DFT results

Sc_Al–V_N pair at the 180° domain wall lying in the (10-10) plane of wurtzite AlN, zigzag IDB*, defect charge +1 e, positions (0.333, 0.667, 0) and (0.333, 0.667, 0.5) in fractions of the non-polar parent unit cell, 1 defect/93 Å² of domain wall, wall constrained to stay flat while moving by r²SCAN+rVV10 (remark: not checked against measurements; uncorrected for its images' field, which can attract the wall) -> E_a for the wall step through the defect, easier direction 2.782 eV, E_a for the wall step through the defect, harder direction 3.309 eV, overall DW propagation barrier across the defect site (easier direction) 3.323 eV, E_a for domain-wall motion past the defect (overall, hard direction) 3.599 eV
2H polytype of MoS2 (P63/mmc) with bromine replacing 6.25% of the sulfur (2.3×10²¹ dopant atoms per cm³), bulk layered compound, periodic impurities in the neutral charge state, lattice vectors from r2SCAN+rVV10 before doping, SOC off by LAK on r²SCAN+rVV10 geometries (remark: not checked against measurements; its carriers are neither clearly free nor bound) -> theoretical majority-spin in-gap impurity band centroid above the valence band edge 0.86 eV, theoretical lowest energy of the dopant-induced majority-spin band in the gap, referenced to the top of the valence band 0.45 eV, theoretical majority-spin in-gap impurity band maximum above the valence band edge 1.36 eV, occupancy of the majority-spin in-gap impurity band 78 %, degree of localisation on Br of the majority-spin impurity band in the gap 10 %, contribution of the atoms neighboring Br to the majority-spin in-gap impurity band 74 %
gas-phase reaction Hf(CH3O)(MeCp)2(CH3) + SiH3OH → Hf(OSiH3)(CH3O)(MeCp)2 + CH4, second reactant: a molecular model of a lone silanol, in its smallest model; surface modeled: silica by ωB97X-D3(BJ) -> r(Hf–C) of the reacting bond in the first reactant 2.27 Å, Mayer's bond order for the reacting hafnium-carbon bond in the first-listed reactant 1.07, Hirshfeld charge of Hf in the first reactant 0.56 e, bond distance d(H–O) (reactant 2, reacting bond) 0.96 Å, MBO of the reacting H–O bond in reactant 2 0.94
a 2-atom Pt cluster on bare TiN(111), ending in Ti, lowest form found, unreacted with the surface by RPBE (remark: the same calculation in r2SCAN+rVV10 missed its lab check; the slab's magnetism may be an artefact) -> E_b/n relative to isolated adatoms (positive = attractive) 0.02 eV, ΔE for detaching one adatom to infinite separation on the surface 0.03 eV, energy per atom relative to the bulk metal -1.36 eV, cohesive energy per atom of the adsorbed cluster, including its bonding to the surface, vs. free atoms (positive = bound) 6.19 eV
methylated a-SiO2 representing SiOCH, with surface densities of 2.8 nm⁻² for Si-CH3 and 1.4 nm⁻² for OH, (cyclopentadienyl)trimethoxohafnium adsorbed, 1.45 nm² slab cell, gas phase at 10 Pa by transition-state theory on rev-vdW-DF2//r²SCAN+rVV10 (remark: not checked against measurements; one patch of a glass that a learned potential made; the slab may have a lower form) -> log10 of the fractional coverage of physisorbed or chemisorbed intact molecules in equilibrium with the gas at 250 °C, not counting reactions -10.0
Si_2O≡Si dangling bond near the Si(001)/HfO2 interface, 0.4 Å into the Si from interface 1, the upper (001) face of Si against HfO2, total charge 0, reaction: Si• + H2O → Si-OH + H by HSE06 hybrid DFT (remark: one path at one site in one model; the released atom ends up bonded, not free; an end point may not be fully relaxed; more than one step, with one saddle converged; not checked against measurements) -> activation energy of the reverse reaction 0.89 eV
amorphous 2:1:3 indium-gallium-zinc oxide, O atom (bonded to 1 In and 3 Zn; 2.91 Å from the defect) at interstitial H (charge -1; as H on metal; nearest metals Ga at 1.7 Å, Zn at 2.0 Å, Zn at 2.4 Å, Zn at 2.8 Å and Zn at 3.2 Å) by r2SCAN meta-GGA (remark: not checked against measurements; a learned potential made the glass; usually not the lowest form at this charge; without the cell's charged background, about 0.2 eV higher per unit of positive charge; with the core hole its sign may differ) -> ΔE_B(O 1s, initial state) with respect to the pristine-film O average -0.13 eV, O 1s binding energy shift in the initial-state approximation, relative to the same atom without the defect -0.07 eV
Si-site Mn at the (011) twin boundary in NiSi (MnP structure type), one solute per 0.66 nm² of boundary area by r2SCAN meta-GGA (remark: not checked against measurements) -> min E_seg vs. substitutional solute in bulk NiSi (E_seg < 0: segregation favored) 0.13 eV
TiBr2 + O⁺ + 2e⁻ channel in the electron ionization of gas-phase TiOBr2 by B2GP-PLYP-D3(BJ)//ωB97X-D3(BJ) (remark: not checked against measurements) -> 0 K thermochemical limit for the reaction 20.49 eV
wurtzite ZnO [P63mc], Cu on Zn's site, charge 0, spin 1/2, about Cs symmetry, nucleus: O with 3 Zn at 1.96 to 1.98 Å and 1 Cu at 1.99 Å, 1.99 Å from the atom with the most spin, mean of 2 alike by DD-PBE0 on HSE06 geometries (remark: its structure isn't quite that of the measured centre; the sign means little, as η is near 1) -> electric quadrupole interaction constant eQV_zz/h of O-17 -0.58 MHz
polar o-ZrO2 with 3.12% of the cations replaced by Ni and 1.56% of the O sites left vacant as compensation, fully relaxed Zr31NiO63 supercell, one special quasi-random structure by DFT-LDA -> orientationally averaged static dielectric constant, clamped cell 24.2, ε_11^S (static, a = long axis) 20.9, static relative permittivity ε_r along the b axis at constant strain 25.9, low-frequency dielectric constant along [001], the polar axis, at constant strain 25.6
Mo(CO)4 bound to the (001) face of β-Mo2N terminated by both molybdenum and nitrogen by rev-vdW-DF2 (remark: a bond is so stretched that an adsorbate may be little more than its pieces; a ligand is bound by another atom than usual) -> minimum adsorbate–surface Mo–N distance 2.17 Å, shortest bond from adsorbate Mo to surface Mo 2.64 Å, minimum adsorbate–surface C–Mo distance 2.12 Å, minimum adsorbate–surface O–Mo distance 2.20 Å, longest Mo-C bond length in the adsorbate 2.11 Å, longest C-O bond length in the adsorbate 1.35 Å
RuAl [Pm-3m], Pd on Ru's site at the top of the slip by [001] on (110) by r2SCAN meta-GGA (remark: this method probably overstates the magnetism) -> μ(Pd) at the nearest site to the fault plane 0.01 μB, m_Pd away from the fault (bulk-like site) 0.00 μB
gas-phase dissociation Zn(allyl)Me⁺ → ZnMe + allyl⁺ by ωB97M-V//ωB97X-D3(BJ) (remark: not checked against measurements) -> dissociation energy at 0 K 2.63 eV
Σ9 (221) twin boundary in B20 CoSi by DFT (PBEsol) (remark: not checked against measurements) -> work of separation of the interface 4.30 J m⁻²
H2SO4-mediated Si–O bond scission in the SiO2 model cluster Si(OSiH3)F2-OSiH3 in water, 3 more waters included explicitly, 1 mol dm⁻³ etchant with its components already associated, proceeds associatively by LC-ωPBE-D3(BJ)/SMD//B3LYP-D4 (remark: this method missed its lab check; in ωB97M-V/SMD it lies below a neighboring minimum, so is no barrier from that side) -> ΔG of TS2 vs. separated reactants (H transfer, 25 °C) 66.2 kJ mol⁻¹, ΔG(TS3, Si–O cleavage + H transfer) vs. separated reactants at 25 °C 67.9 kJ mol⁻¹
bare Mo(110) versus methylated amorphous SiO2 (SiOCH model) with 2.8 Si-CH3 per nm² and 1.4 OH per nm², initial uptake of bis(ethylcyclopentadienyl)ruthenium after the inhibitor ethanol (100 Pa; a full layer wherever it stays), precursor supplied at 10 Pa by transition-state theory on r²SCAN+rVV10 (no better than guessing on published processes) (remark: this method missed its lab check on sticking probabilities; first steps on ideal surfaces, not a film's selectivity; one patch of a glass that a learned potential made; the slab may have a lower form; this approach missed its lab check on selectivity; uptake on Mo(110) is rough; uptake on SiOCH is rough) -> log10(R_Mo(110)/R_SiOCH) for uptake at 250 °C 9.0, log10(R_Mo(110)/R_SiOCH) for uptake at 350 °C 6.7
ZnO (P63mc) with I on 2.78% of the O sites (1.2×10²¹ cm⁻³), periodic array of neutral dopants, at the undoped r2SCAN lattice, no spin-orbit coupling by r2SCAN meta-GGA (remark: not checked against measurements) -> dopant scattering strength for electrons 1.05 eV from the band edge at scattering vector 0.60 Å⁻¹, as rms matrix element times cell volume 77 eV Å³
H/Si(100)-(2×1) with H-Si-Si-H dimers, etch step (*Si)2(*SiH)Si(CH3) + HF(g) → (*Si)2SiF(CH3) + *SiH2 (HF breaking the Si-Si dimer bond), 1.18 nm² slab model by transition-state theory on HSE06-D3(BJ)//r²SCAN+rVV10 with a ωB97M-V cluster correction (remark: r2SCAN+rVV10 missed its lab check on barriers) -> log10 of the rate of passage through the TS in s⁻¹ per free site from the gas-phase reactant at 1 Torr and 25 °C -22.2, log10 of the rate of passage through the TS in s⁻¹ per free site from the gas-phase reactant at 1 Torr and 250 °C -11.4, log10 of the rate of passage through the TS in s⁻¹ per free site from the gas-phase reactant at 1 Torr and 600 °C -5.5, log10 of the rate constant in s⁻¹ for reaction from the adsorbed state at 25 °C -15.1
gaseous AgO, name: silver monoxide by ωB97M-V//ωB97X-D3(BJ) (remark: not checked against measurements; may be wrong, to judge by measurements) -> AEA 1.17 eV
amorphous In-Zn-O with In:Zn = 1:2, Zn atom (bonded to 4 O; 3.15 Å from the defect) at interstitial H (charge -1; as H on metal; nearest metals In at 1.9 Å, In at 1.9 Å, In at 3.1 Å, Zn at 3.1 Å and Zn at 3.2 Å) by HSE06 on r²SCAN geometries (remark: such values missed their lab check; a learned potential made the glass; usually not the lowest form at this charge) -> ⁶⁷Zn NMR quadrupolar coupling parameter C_Q 17.1 MHz
reaction cyclo[CH(Si)CHCHCHCH]* → (Cp)* + Si* on Si-terminated Mo3Si(110) by optB88-vdW//rev-vdW-DF2 (remark: not checked against measurements) -> ΔE_rxn (species adsorbed separately) -0.33 eV
polar orthorhombic (Pca21) HfO2 with Ti on 12.5% of the cation sites, stress-free, one quasi-random Hf28Ti4O64 cell, single domain, axis 1 the long one and 3 along the polarization as counted from fluorite by r²SCAN+rVV10 (remark: not checked against measurements; functionals disagree widely) -> e33 -1.84 C/m²
amorphous 1:1:4 indium-gallium-zinc oxide, O atom (bonded to 1 In, 1 Ga and 1 Zn; to 1 In, 1 Ga and 2 Zn without the defect; 3.06 Å from the defect) at an O vacancy (charge +2; the missing O was bonded to 1 In and 3 Zn; nearest metals Zn at 1.9 Å, Zn at 2.1 Å, In at 2.2 Å, Zn at 2.5 Å and Zn at 3.6 Å) by HSE06 on r²SCAN geometries (remark: such values missed their lab check; a learned potential made the glass) -> nuclear quadrupole coupling constant C_Q of ¹⁷O 3.76 MHz
cyclo[CH(SiI3)CHCHCHCH]* -> cyclo[CH(SiI2)CHCHCHCH]* + I* on Si-terminated TaSi2(10-12) by r²SCAN+rVV10//rev-vdW-DF2 (remark: the same calculation in rev-vdW-DF2 missed its lab check) -> barrier height from the adsorbed reactant to the transition state 1.10 eV, transition-state energy referenced to the vapor-phase reactant -0.56 eV
Mg–La pair (neutral atoms, isolated), state: lowest found, energy reference: free atoms by scalar-relativistic PBE0 (remark: not checked against measurements) -> interaction energy at a separation of 0.25 Å 7182.7 eV, interaction energy at a separation of 0.3 Å 4775.2 eV, interaction energy at a separation of 0.35 Å 3279.3 eV, interaction energy at a separation of 0.4 Å 2298.6 eV, interaction energy at a separation of 0.45 Å 1657.9 eV, interaction energy at a separation of 0.5 Å 1231.9 eV
anatase-phase TiO2 with 1 B substituted for Ti and 1 H inserted interstitially in a cell of 8 formula units, lowest-energy config. found, stress = 0, SG P1, ideal anatase axes, a ≤ b, single domain, const. strain, T = 0 K by r²SCAN+rVV10 with PBEsol's Born charges and ε∞ (remark: this method missed its lab check; the cell is polar, so this may be a frozen ferroelectric's response) -> b-axis large-signal dielectric constant κ for a ±1 MV/cm field swing 50.0, field-induced polarization at 1 MV/cm along the b axis, for the stiffer field polarity 4.19 μC cm⁻², charged energy density for a b-axis field of 1 MV/cm with the dielectrically stiffer polarity 2.07 J/cm³, b-axis polarisation at 1 MV/cm relative to zero field (softer sense) 4.48 μC cm⁻², b-axis energy storage density (ESD) at 1 MV/cm in the softer sense 2.26 J/cm³
the third intermediate in the aqueous cleavage of the Si-O bond of Si(OH)F2-OSiH3 (a cluster model of SiO2) by HF2⁻, 2 further explicit waters, etchant at 1 mol/L, associative path; at this point: adduct by ωB97M-V/SMD//B3LYP-D4 -> Si-O Wiberg bond order (bond to the leaving group) 0.34, IAO-derived charge of the silicon center 1.98 e, partial charge on the leaving oxygen from intrinsic atomic orbital analysis -0.84 e
the gas-phase dissociative electron attachment e⁻ + SnF2I → SnFI + F⁻ by B2GP-PLYP-D3(BJ)//ωB97X-D3(BJ) (remark: not checked against measurements) -> 0 K thermochemical limit for the reaction -0.48 eV
amorphous Ta2O5 film surface with an areal OH density of 4.7/nm², reaction C6H6N* + H2 → aniline + H* at a full inhibitor layer of aniline (bound by aniline + OH* → C6H6N* + H2O; 3.9 per nm²), slab cell with a surface area of 1.27 nm² by r²SCAN+rVV10 (remark: one patch of a glass that a learned potential made; the slab has a lower form) -> bond distance of the new H-Ta bond in the final state 1.94 Å
Si4O5N2 on Si(001), Si dangling bond (backed by three Si, a model of the Pb1 centre) near the interface, 1.0 Å into the Si from interface 2, total charge 0, reaction: Si• + H2 → Si-H + H by HISS (remark: one path at one site in one model; the released atom ends up bonded, not free; the same calculation in HSE06 missed its lab check) -> E_IS relative to neutral DB + H2(g) 0.38 eV, E_TS − E(DB⁰) − E(H2, gas) 1.47 eV, final-state energy relative to the isolated neutral dangling bond and gas-phase H2 0.87 eV, reaction energy referenced to isolated reactants, with the products fully separated 1.12 eV
polar o-ZrO2 with 6.25% of the cations replaced by La and 1.56% of the O sites left vacant as compensation, coherently strained (111) film, +2% biaxial, disorder represented by one Zr30La2O63 quasirandom cell, single ferroelectric domain, 1-axis long, 3-axis parallel to the fluorite-referenced polarization by DFT-LDA (remark: not checked against measurements) -> piezoelectric strain coefficient d33,f of a clamped thin film, normal to the film plane -0.08 pm/V